Calculated properties

At the rev-vdW-DF2//r2SCAN+rVV10 level, 2,2,6,6-tetramethyl-3,5-heptanedione (enol) adsorbed on Si0.5Ge0.5(100)-(2×1), with one H on each dimer atom (coverage 0.41 per nm², intact) (remark: not checked against measurements; one random arrangement of the alloy; at best metastable, as a reacted form is lower in r2SCAN+rVV10) shows a ΔE_ads (negative means binding) of -0.49 eV.
At the ωB97M-V//r2SCAN+rVV10 level, HfI4 on amorphous SiO2 carrying OSiMe3 and OH at 2.1 and 2.1 per nm², respectively (coverage 0.69 per nm², intact) (remark: not checked against measurements; distant slab atoms move, so it may depend on the cell's size; one small patch, and a learned potential made the glass; the surface is metastable, as it has a lower form) shows a ΔE_ads (negative means binding) of -1.66 eV.